First-principles data

| Crystal | Case | Method | Remark | C_Q(¹⁷O) [MHz] |
|---|---|---|---|---|
| InGaZnO4 (amorphous, quench rate = 270 K/ps) | O atom (bonded to 1 In, 1 Ga and 1 Zn; 1.98 Å from the defect) at interstitial H (charge +1; as a hydroxyl; nearest metals Zn at 2.3 Å, In at 2.5 Å, Zn at 2.8 Å, In at 2.9 Å and Zn at 3.1 Å) | LAK on r2SCAN geometries | such values missed their lab check; a learned potential made the glass | 4.50 |